DFT results

rev-vdW-DF2 predicts that Ir substituting for one Ti atom at a depth of 3.8 Å in Si/Ti-terminated Ti5Si3(0001) (remark: this method missed its lab check on pure metals) has a substitution energy (Ir taken from solid Ir, Ti returned to solid Ti) of -0.23 eV.
PBEsol on rescaled r2SCAN geometries gives a freestanding 1.17-nm-thick (10-10)-oriented thin film of ruthenium (P6_3/mmc) (10-layer slab, Ru-terminated on both sides with an as-cut outer interlayer spacing of 0.78 Å, ordered Cl adlayer on the top surface at 8.7 atoms/nm², transport along [0001] at 300 K) (remark: not checked against measurements; functionals differ widely on its moments; the adsorbed atoms are so close that they probably repel and overlap) a ballistic conductance per width (Fermi level shifted by -0.2 eV) of 14.0 G₀/nm, a ballistic conductance per width (Fermi level shifted by -0.1 eV) of 14.1 G₀/nm, a ballistic conductance per width (Fermi level shifted by +0.1 eV) of 14.4 G₀/nm and a ballistic conductance per width (Fermi level shifted by +0.2 eV) of 16.9 G₀/nm.
transition-state theory on r2SCAN+rVV10 gives the reaction Te-O + H2O → Te-OH + H-O of one molecule with one Te-O bond in TeO2 glass (attack at the Te of one TeO4 unit, 2.13 Å bond taken as typical, leaving O shared by 2 Te with a bridging angle of 132°) (remark: not checked against measurements; a learned potential made the glass; other bonds change too; no tunnelling or back reaction) a log10 of the prefactor in s⁻¹ (including the zero-point term, 900 °C) of 13.4.
HSE06 on r2SCAN geometries predicts that an O atom (bonded to 3 Ga; 3.75 Å from the defect) at an O vacancy (charge 0; the missing O was bonded to 3 Ga; nearest metals Ga at 1.4 Å, Ga at 1.5 Å, Ga at 2.3 Å, Ga at 3.3 Å and Ga at 3.3 Å) in Ga2O3 in the amorphous phase (remark: such values missed their lab check; a learned potential made the glass) has a quadrupole coupling C_Q of ¹⁷O of 4.26 MHz.
r2SCAN ΔSCF on r2SCAN+rVV10 geometries predicts that an N atom (in C8H20N2Si; bonded to 2 C and Si, and to Ir of the surface) of reacted SiH2(NEt2)2 (split into C8H20N2Si (on Ir) and 2 × H (on Ir)) on Ir(111) (clean surface) (0.63 nm⁻² coverage) (remark: not checked against measurements; other products may be lower) has a core-level N 1s binding-energy shift (relative to N bonded to 2 C and Si in gaseous SiH2(NEt2)2, after adding the adsorbate-free surface's work function) of 0.80 eV, an initial-state part of the N 1s shift (relative to N bonded to 2 C and Si in gaseous SiH2(NEt2)2, after adding the adsorbate-free surface's work function) of 3.50 eV and a final-state (screening) part of the N 1s shift (relative to N bonded to 2 C and Si in gaseous SiH2(NEt2)2, after adding the adsorbate-free surface's work function) of -2.70 eV.
transition-state theory with Eckart tunneling on ωB97M-V//ωB97X-D3(BJ) gives the gas-phase reaction WBr4I + HI → WBr3I2 + HBr (remark: this method missed its lab check on rates; strong spin-orbit coupling is left out) a log10 of the rate constant in cm³ molecule⁻¹ s⁻¹ (100 °C, high-pressure limit) of -18.0, a log10 of the rate constant in cm³ molecule⁻¹ s⁻¹ (200 °C, high-pressure limit) of -17.2, a log10 of the rate constant in cm³ molecule⁻¹ s⁻¹ (300 °C, high-pressure limit) of -16.6 and a log10 of the rate constant in cm³ molecule⁻¹ s⁻¹ (400 °C, high-pressure limit) of -16.1.
DD-PBE0 on r2SCAN geometries predicts that Ti_i in amorphous SiO2 (average of the lowest-energy sites of the cells) (remark: not checked against measurements; a learned potential made the glass; this method may prefer other sites) has a transition level above valence band (+1/0) of 6.65 eV.
HISS predicts that a fluorine substitutional on oxygen next to a carbon substitutional on silicon in low quartz (silica) (total magnetic moment 0 μB for q = +1 and 1 μB for q = 0, metastable configuration at q = +1) (remark: it has rearranged away from the named sites; such barriers missed their lab check, and real ones can be far lower) has a classical capture barrier from the configuration-coordinate curves (hole capture at charge 0) of 1.05 eV and a Marcus capture barrier (hole capture at charge 0) of 1.10 eV.
r2SCAN+rVV10 predicts that a free-standing (001) slab of monoclinic (P21/c) Hf0.5Zr0.5O2 with 6 cation layers (Hf and Zr in alternate planes, 2×1 cell, bare, doped with 1 Ta for Hf and 1 N for O per 53 Å² cell, dopants in the second cation layer at the face with the lower vacuum level before doping) (remark: not checked against measurements) has a mean change on doping in the bond vectors of cation layer 1 (counted from the face with the higher vacuum level before doping) of 0.00 Å, a mean change on doping in the bond vectors of cation layer 2 (counted from the face with the higher vacuum level before doping) of 0.01 Å, a mean change on doping in the bond vectors of cation layer 3 (counted from the face with the higher vacuum level before doping) of 0.02 Å, a mean change on doping in the bond vectors of cation layer 4 (counted from the face with the higher vacuum level before doping) of 0.04 Å, a mean change on doping in the bond vectors of cation layer 5 (counted from the face with the higher vacuum level before doping) of 0.07 Å and a mean change on doping in the bond vectors of cation layer 6 (counted from the face with the higher vacuum level before doping) of 0.05 Å.
DFT-r2SCAN predicts that the N_C–H complex near the interface between SiO2 and the polar faces of 4H-SiC (3.9 Å deep in 4H-SiC, interface 1, Si-face (0001) 4H-SiC/SiO2) (remark: one site in one model; the passivant doesn't stay bonded at the defect; its depth differs with its charge; not checked against measurements) has a binding energy (positive if bound) relative to interstitial H 7.0 Å into the 4H-SiC (Fermi level at the VBM of 4H-SiC) of -0.31 eV.
DFT-r2SCAN predicts that Zr on Y's site in cubic Y2O3 (Ia-3) (on the Y site with 6 O neighbours at a mean 2.28 Å, net spin 1 μB at charge 0 and 0 μB at charge -1, in a metastable form at charge 0) (remark: this method missed its lab check) has a transition level above valence band (0/-1) of 4.53 eV and a transition level below conduction band (0/-1) of 0.14 eV.
DFT-PBEsol gives diffusion of the Ti self-interstitial along the Σ3 (111)[1-10] symmetric tilt grain boundary in rock-salt TiN (remark: not checked against measurements) a migration barrier (along [1-10]) of 1.08 eV, a migration barrier (along [11-2]) of 1.08 eV, a migration barrier in the easiest direction minus the bulk's of 0.99 eV and a migration barrier in the easiest direction minus the bulk's, plus the segregation energy of -0.65 eV.
DFT-r2SCAN predicts that an In atom (bonded to 5 O and 1 H; to 6 O without the defect; 1.96 Å from the defect) at an O vacancy holding one H (charge +1; as H on metal; the missing O was bonded to 1 In, 2 Ga and 1 Zn; nearest metals Ga at 1.8 Å, In at 2.0 Å, Ga at 2.6 Å, Zn at 3.1 Å and Ga at 3.2 Å) in amorphous In-Ga-Zn oxide (In:Ga:Zn = 3:2:1) (remark: not checked against measurements; a learned potential made the glass; without the cell's charged background, about 0.2 eV higher per unit of positive charge; with the core hole its sign may differ) has an initial-state In 1s binding-energy shift (relative to its element's mean in the defect-free film) of 0.42 eV and an initial-state In 1s binding-energy shift (relative to the same atom without the defect) of 0.45 eV.
r2SCAN molecular dynamics gives the recoil ejection of HfBr2 from the surface of initially bare monoclinic HfO2(-111), then modified (O replaced by 2 Br: 0.8 per nm²) (kick along the outward normal to the group HfBr2 as a whole with ligands that it shared with its neighbours, which has 5 Hf-O and 3 Br-Hf bonds to the surface and whose Hf lies 1.98 Å below the highest atom, 1.31 nm² cell at 0 K, one trajectory after a recoil of 18.18 eV) an angle of its flight from the normal (as the HfBr2O comes clear) of 46 degrees, a kinetic energy of its lateral motion (as the HfBr2O comes clear) of 1.13 eV, a kinetic energy of its rotation and vibration (as the HfBr2O comes clear) of 1.47 eV, a kinetic energy of the slab (as the HfBr2O comes clear) of 2.16 eV and a largest displacement in the slab (as the HfBr2O comes clear) of 1.06 Å.
PBEsol on HSE06 geometries predicts that a Si vacancy with added 3 H (charge +1; 2.9 Å into the Si0.75Ge0.25 from the Si0.75Ge0.25/SiO2 interface at the channel's upper face; nearest its centre are H at 1.0 Å, H at 1.2 Å and H at 1.2 Å) in a stack of HfO2/SiO2 on (001) Si0.75Ge0.25 coherently strained to silicon (remark: atoms' shifts narrowly missed their lab check; one small model of the interface; the alloy is an ordered stand-in) has an initial-state Si 2p binding-energy shift caused by the defect (one atom 4.3 Å from the defect's centre) of 0.05 eV, an initial-state Ge 2p binding-energy shift caused by the defect (one atom 4.6 Å from the defect's centre) of 0.17 eV, an initial-state O 1s binding-energy shift caused by the defect (one atom 4.6 Å from the defect's centre) of 0.07 eV and an initial-state Si 2p binding-energy shift caused by the defect (one atom 4.8 Å from the defect's centre) of 0.20 eV.
r2SCAN+rVV10 gives the band of the Si-H stretch of SiH bonded to three Si (2 modes per cell) beside the reacting site before the step SiHCl3(g) → SiHCl2* + Cl* (at two bonded surface atoms (bare Ge and bare Ge)) on Si(110) slab with H atoms on the remaining surface sites (lateral cell size 1.3 nm²) a harmonic wavenumber (intensity-weighted mean) of 2155 cm-1, an anharmonic wavenumber (Morse estimate) of 2076 cm-1 and a harmonic wavenumber with D in place of H of 1550 cm-1.